crystal & case & method & remark & distance from the attacked In to the leaving O [Å] & distance from the attacked In to the molecule's S [Å] & distance from the molecule's S to the transferred H [Å] & distance from the leaving O to the transferred H [Å] \\
\hline
amorphous InGaZnO4 & reaction In-O + H2S → In-SH + H-O of one molecule with one In-O bond, at one 2.19 Å bond picked as typical, with the attacked In bonded to 6 O, and the leaving O to 4 In at angles of 108°, 112° and 139° to the bond, in the product & r2SCAN+rVV10 & a learned potential made the glass; other bonds change too; the attacked bond doesn't fully break & 2.49 & 2.61 & 1.97 & 0.99 \\